According to r2SCAN, Cu3Cd2Zn2GaAl2Te8Se2 (C2) has a density of 5.51 g/cm^3, a ΔE vs. competing phases of 32 meV/atom and an atomization energy per atom of 3.00 eV/atom.
According to r2SCAN, tetragonal Be2BaAs2 (I4/mmm) has a density of 5.11 g/cm^3, a ΔE vs. competing phases of -76 meV/atom and an atomization energy per atom of 3.85 eV/atom.
At the r2SCAN level, rhombohedral ZrZn2Te4 (R-3m) shows a density of 5.51 g/cm^3, a ΔE vs. competing phases of 142 meV/atom, an atomization energy per atom of 3.16 eV/atom and a DOS at EF of 0.35 per eV per atom.
At the r2SCAN level, tetragonal CrPb2O4 (P4_2/mbc) shows a density of 8.10 g/cm^3, a ΔE vs. competing phases of 71 meV/atom and an atomization energy per atom of 4.55 eV/atom.
At the r2SCAN level, cubic V3NiO6 (Ia-3) shows a density of 5.10 g/cm^3, a ΔE vs. competing phases of 41 meV/atom, an atomization energy per atom of 5.92 eV/atom and a DOS at EF of 0.52 per eV per atom.
At the PBEsol level, rhombohedral TiCr3Mg4N8 (R-3m) shows a density of 4.72 g/cm^3, a ΔE vs. competing phases of 104 meV/atom and a DOS at EF of 0.48 per eV per atom.
According to r2SCAN, YHfN2 (P4/mmm) has a density of 9.49 g/cm^3, a ΔE vs. competing phases of 69 meV/atom, an atomization energy per atom of 6.92 eV/atom and a DOS at EF of 0.20 per eV per atom.
According to r2SCAN, monoclinic Cu2Li4SbAsS8 (Cm) has a density of 3.19 g/cm^3, a ΔE vs. competing phases of 96 meV/atom and an atomization energy per atom of 3.36 eV/atom.
At the r2SCAN level, triclinic La2TeO6 (P1) shows a density of 6.05 g/cm^3, a ΔE vs. competing phases of 20 meV/atom and an atomization energy per atom of 5.74 eV/atom.
According to r2SCAN, orthorhombic NbHf2C2N (Immm) has a density of 11.45 g/cm^3, a ΔE vs. competing phases of 47 meV/atom, an atomization energy per atom of 7.74 eV/atom and a DOS at EF of 0.27 per eV per atom.
According to r²SCAN+rVV10, trigonal GaIr2Mg3LiGe (P-3m1) has a density of 7.52 g/cm^3, a ΔE vs. competing phases of 38 meV/atom, an atomization energy per atom of 4.12 eV/atom and a DOS at EF of 0.48 per eV per atom.
At the r2SCAN level, tetragonal MoNb4Ge3 (I4/mcm) shows a density of 8.73 g/cm^3, a ΔE vs. competing phases of -12 meV/atom, an atomization energy per atom of 5.86 eV/atom and a DOS at EF of 0.60 per eV per atom.
According to r2SCAN, rhombohedral Zr6Sc3C8 (R3) has a density of 5.46 g/cm^3, a ΔE vs. competing phases of 33 meV/atom, an atomization energy per atom of 7.16 eV/atom and a DOS at EF of 0.13 per eV per atom.
According to r2SCAN, rhombohedral Ca2HgO4 (R-3m) has a density of 5.16 g/cm^3 and an atomization energy per atom of 4.25 eV/atom.
According to r2SCAN, rhombohedral Cu5La3 (R-3m) has a density of 6.88 g/cm^3, a ΔE vs. competing phases of 8 meV/atom, an atomization energy per atom of 4.09 eV/atom and a DOS at EF of 0.66 per eV per atom.
According to PBEsol, La3Co4Si2B2Br (Amm2) has a density of 6.54 g/cm^3, a ΔE vs. competing phases of 39 meV/atom and a DOS at EF of 0.57 per eV per atom.